First-principles data

transition-state theory on HSE06-D3(BJ)//r²SCAN+rVV10 predicts that the reaction O-H* + MoCp2H2 → O-MoH(C5H5)2* + H2 (MoCp2H2 = bis(cyclopentadienyl)dihydridomolybdenum) at a full inhibitor layer of (dimethylamino)trimethylsilane (bound by SiMe3(NMe2) + H* → SiC3H9* + C2H7N; 2.8 per nm²) on amorphous SiO<sub>2</sub> with 4.1 OH/nm² (1.45 nm² surface unit cell, gas-phase pressure of 10 Pa) (remark: not checked against measurements; from a constrained structure, not a true saddle; one patch of a glass that a learned potential made; the slab has a lower form; with estimated vibrations) has a log10 of the site-normalized net reaction rate in s⁻¹ at 150 °C, with competing channels neglected of -39.2, a log10 of the site-normalized net reaction rate in s⁻¹ at 250 °C, with competing channels neglected of -31.8 and a log10 of the site-normalized net reaction rate in s⁻¹ at 350 °C, with competing channels neglected of -26.7.